Simulation summary

Compound  Case  Method  Remark  Result
amorphous In-Ga-Zn-O (In:Ga:Zn = 1:2:1)  Ga atom (bonded to 4 O; 3.70 Å from the defect) at an O vacancy holding one H (charge -1; as H on metal; the missing O was bonded to 1 In, 1 Ga and 1 Zn; nearest metals In at 1.6 Å, Zn at 1.9 Å, Ga at 2.1 Å, Ga at 3.1 Å and Ga at 3.3 Å)  LAK on r2SCAN geometries  such values missed their lab check; a learned potential made the glass; it may ionize in a larger cell; metals trap two of the electrons, and in HSE06 such forms are almost never as stable as charge +1; includes a lasting rearrangement of the glass  nuclear quadrupole coupling constant C_Q of ⁷¹Ga 15.1 MHz
amorphous In-Ga-Zn oxide (In:Ga:Zn = 2:1:2)  Ga atom (bonded to 4 O; 3.30 Å from the defect) at an O vacancy with one H 2.9 Å away (charge -1; as H on metal; the missing O was bonded to 2 Ga and 1 Zn; the metals nearest to the vacant site are In at 2.1 Å, In at 2.1 Å, Zn at 2.2 Å, Zn at 3.3 Å and Ga at 3.4 Å)  r2SCAN  such values missed their lab check; a learned potential made the glass; it may ionize in a larger cell; metals trap two of the electrons, and in HSE06 such forms are almost never as stable as charge +1; includes a lasting rearrangement of the glass  nuclear quadrupole coupling constant C_Q of ⁷¹Ga -19.4 MHz; electric-field-gradient (EFG) asymmetry η 0.28
amorphous In-Ga-Zn-O (In:Ga:Zn = 1:4:1)  Ga atom (bonded to 4 O; 3.98 Å from the defect) at interstitial H (charge +1; as a hydroxyl; nearest metals Zn at 2.4 Å, Ga at 2.6 Å, In at 2.7 Å, Ga at 2.9 Å and Ga at 3.3 Å)  LAK on r2SCAN geometries  such values missed their lab check; a learned potential made the glass  nuclear quadrupole coupling constant C_Q of ⁷¹Ga -12.4 MHz
non-crystalline In-Ga oxide of metal composition In:Ga = 1:5  Ga atom (neighbours O at 1.82, 1.86 and 2.01 Å; H at 1.52 Å; nearest metal Ga at 2.97 Å; 1.52 Å from the defect) at interstitial H (charge -1; as H on metal; nearest metals Ga at 1.5 Å, Ga at 2.2 Å, Ga at 2.6 Å, Ga at 3.2 Å and Ga at 3.3 Å)  LAK on r2SCAN geometries  such values missed their lab check; a learned potential made the glass; usually not the lowest form at this charge  nuclear quadrupole coupling constant C_Q of ⁷¹Ga 34.1 MHz; electric-field-gradient (EFG) asymmetry η 0.59
non-crystalline In-Ga oxide of metal composition In:Ga = 1:2  Ga atom (bonded to 5 O; to 4 O without the defect; 3.85 Å from the defect) at interstitial H (charge -1; as a hydroxyl; nearest metals Ga at 2.5 Å, In at 2.7 Å, Ga at 2.8 Å, Ga at 3.0 Å and In at 3.1 Å)  r2SCAN  such values missed their lab check; a learned potential made the glass; metals trap two of the electrons, and in HSE06 such forms are almost never as stable as charge +1; the sign means little, as η is near 1  nuclear quadrupole coupling constant C_Q of ⁷¹Ga -14.5 MHz; electric-field-gradient (EFG) asymmetry η 0.99
amorphous In-Ga-Zn-O (In:Ga:Zn = 3:1:1)  Ga atom (bonded to 5 O; 3.27 Å from the defect) at interstitial H (charge -1; as H on metal; nearest metals Zn at 1.7 Å, In at 1.8 Å, Zn at 2.8 Å, Ga at 3.1 Å and In at 3.2 Å)  LAK on r2SCAN geometries  such values missed their lab check; a learned potential made the glass; usually not the lowest form at this charge  nuclear quadrupole coupling constant C_Q of ⁷¹Ga 14.3 MHz
amorphous Ga2O3  Ga atom (bonded to 4 O; 3.30 Å from the defect) at interstitial H (charge +1; as a hydroxyl; nearest metals Ga at 2.4 Å, Ga at 2.7 Å, Ga at 3.1 Å, Ga at 3.3 Å and Ga at 3.3 Å)  r2SCAN  such values missed their lab check; a learned potential made the glass  nuclear quadrupole coupling constant C_Q of ⁷¹Ga 35.5 MHz; electric-field-gradient (EFG) asymmetry η 0.71
non-crystalline In-Ga oxide of metal composition In:Ga = 2:1  Ga atom (bonded to 5 O; 2.84 Å from the defect) at an O vacancy holding one H (charge +1; as H on metal; the missing O was bonded to 2 In and 2 Ga; nearest metals In at 1.9 Å, Ga at 2.0 Å, In at 2.1 Å, Ga at 2.9 Å and Ga at 3.6 Å)  LAK on r2SCAN geometries  such values missed their lab check; a learned potential made the glass; includes a lasting rearrangement of the glass; the sign means little, as η is near 1  nuclear quadrupole coupling constant C_Q of ⁷¹Ga -18.1 MHz
non-crystalline Ga-Zn oxide of metal composition Ga:Zn = 2:1  Ga atom (neighbours O at 1.94, 1.95, 1.99 and 2.06 Å; H at 1.61 Å; nearest metal Ga at 2.77 Å; 1.61 Å from the defect) at interstitial H (charge -1; as H on metal; nearest metals Ga at 1.6 Å, Zn at 2.1 Å, Ga at 2.3 Å, Ga at 2.9 Å and Ga at 3.1 Å)  r2SCAN  such values missed their lab check; a learned potential made the glass; usually not the lowest form at this charge; includes a lasting rearrangement of the glass  nuclear quadrupole coupling constant C_Q of ⁷¹Ga 36.0 MHz; electric-field-gradient (EFG) asymmetry η 0.65
non-crystalline Ga-Zn oxide of metal composition Ga:Zn = 5:1  Ga atom (bonded to 5 O; to 6 O without the defect; 3.11 Å from the defect) at interstitial H (charge -1; as H on metal; nearest metals Zn at 1.7 Å, Ga at 1.7 Å, Zn at 2.5 Å, Ga at 2.9 Å and Ga at 3.1 Å)  HSE06 on r2SCAN geometries  such values missed their lab check; a learned potential made the glass; usually not the lowest form at this charge  nuclear quadrupole coupling constant C_Q of ⁷¹Ga 29.9 MHz
non-crystalline Ga-Zn oxide of metal composition Ga:Zn = 1:1  Ga atom (bonded to 5 O at 1.85 to 2.02 Å), defect-free, quenched sample 6  HSE06 on r2SCAN geometries  such values missed their lab check; a learned potential made the glass  nuclear quadrupole coupling constant C_Q of ⁷¹Ga -2.3 MHz
amorphous In-Ga-Zn-O (In:Ga:Zn = 2:3:1)  Ga atom (bonded to 4 O; 2.77 Å from the defect) at interstitial H (charge -1; as a hydroxyl; nearest metals Ga at 2.4 Å, Ga at 2.5 Å, In at 2.6 Å, Ga at 2.8 Å and In at 3.2 Å)  r2SCAN  such values missed their lab check; a learned potential made the glass; the structure isn't a minimum in HSE06; metals trap two of the electrons, and in HSE06 such forms are almost never as stable as charge +1  nuclear quadrupole coupling constant C_Q of ⁷¹Ga 18.9 MHz; electric-field-gradient (EFG) asymmetry η 0.43